Computed values

| formula | system | method | remark | lower bound on the wavenumber of the unstable (imaginary) mode at the TS [cm^-1] |
|---|---|---|---|---|
| α-cristobalite SiO$_2$(101) surface with 4.9 single silanols/nm² | etch step (*O)3Si(CF3) + HF(g) + H2O(g) → (*O)2SiF(CF3) + *OH + H2O(g) (HF breaking the Si-O back bond, with H2O as the proton's relay), 1.63 nm² cell | r2SCAN+rVV10 | the saddle may be that of another motion; so low a frequency is only rough | 45 |